Simulation summary

tetragonal Cr₅B₃(001)/defect chalcopyrite zinc aluminum selenide (100) Schottky contact
functional: r2SCAN+rVV10 with HSE06 band edges
remark: this method failed a lab check: a barrier's change between two metals on one substrate
electron barrier: 2.12 eV
hole barrier: 1.11 eV

rhombohedral Bi₄Se₃(0001)/monoclinic Cu₂SiS₃(010) Schottky contact
functional: r2SCAN+rVV10 with HSE06 band edges
remark: this method failed a lab check: a barrier's change between two metals on one substrate
electron barrier: 1.66 eV
hole barrier: 0.849 eV

tetragonal Nb₄O₅(100)/trigonal gallium phosphate (101̄2) Schottky contact
functional: r2SCAN+rVV10 with HSE06 band edges
remark: this method failed a lab check: a barrier's change between two metals on one substrate
electron barrier: 2.06 eV
hole barrier: 4.65 eV

bcc sodium(110)/monoclinic Lu₂WO₆(001) Schottky contact
functional: r2SCAN+rVV10 with HSE06 band edges
remark: this method failed a lab check: a barrier's change between two metals on one substrate
electron barrier: 0.403 eV
hole barrier: 4.34 eV

ML gallium(II) sulfide/platinum ditelluride interface
functional: r2SCAN+rVV10 with HSE06 band edges
remark: this method failed a lab check: a barrier's change between two contacts, against spectra
electron barrier: 0.768 eV
hole barrier: 2.51 eV

orthorhombic dicobalt silicide (100)/monoclinic bismuth vanadate (010) Schottky contact
functional: r2SCAN+rVV10 with HSE06 band edges
remark: this method failed a lab check: a barrier's change between two metals on one substrate
electron barrier: 0.449 eV
hole barrier: 2.69 eV

P63/mmc Mg(0001) on Fm-3m Mg2Sn(111)
functional: r2SCAN+rVV10 with HSE06 band edges
remark: this method failed a lab check: a barrier's change between two metals on one substrate
electron barrier: 0.152 eV
hole barrier: -0.111 eV

R-3m LiPb(11-20) on I-42m Cu2CdSiTe4(110)
functional: r2SCAN+rVV10 with HSE06 band edges
remark: this method failed a lab check: a barrier's change between two metals on one substrate
electron barrier: 0.727 eV
hole barrier: 0.413 eV

P63/mmc Re(0001) on I4/mmm Ca4Bi2O(001)
functional: r2SCAN+rVV10 with HSE06 band edges
remark: this method failed a lab check: a barrier's change between two metals on one substrate
electron barrier: 0.250 eV
hole barrier: 0.673 eV

cubic titanium nitride (100)/hexagonal molybdenum diselenide (0001) Schottky contact, coincidence cell 2
functional: r2SCAN+rVV10 with HSE06 band edges
remark: this method failed a lab check: a barrier's change between two metals on one substrate
electron barrier: 0.347 eV
hole barrier: 1.05 eV

cubic SrHg(110)/cubic indium antimonide (110) Schottky contact
functional: r2SCAN+rVV10 with HSE06 band edges
remark: this method failed a lab check: a barrier's change between two metals on one substrate
electron barrier: -0.181 eV
hole barrier: 0.270 eV

fcc aluminum(100)/tetragonal bismuth oxyfluoride (001) Schottky contact
functional: r2SCAN+rVV10 with HSE06 band edges
remark: this method failed a lab check: a barrier's change between two metals on one substrate
electron barrier: 0.188 eV
hole barrier: 4.02 eV